Calculated properties

Crystal, Space group, System, Functional, Computed electronic band gap [eV]
ScGa3Se4Te2, C2, -, HSE06, 0.00
LaGa₆AlN₈, P4̄2m, -, HSE06, 2.13
PbSe2, I4/mcm, -, HSE12s, 0.21
Sr₆SSe₃Te₂, C2/m, in the unit cell of Ba₆SSe₃Te₂, PBE0+SOC, 3.33
Zr₂CoSi₂, C2/m, -, HSE06, 0.00
TiSi3C4, P3m1, +0.8% uniaxial strain along [1-100], M08-HX, 3.76
CdZn2S3, Cc, -, LDA, 1.45
ZrRuRhGa, F4̄3m, under +3.38% shear between [110] and [001], HSE06, 0.00